Task: estimate the Meep, on r2SCAN result for B19 WIr [#51].
Answer: contrast of the mask's dense lines 91.0 % and mask's difference in best focus between two pitches 9.4 nm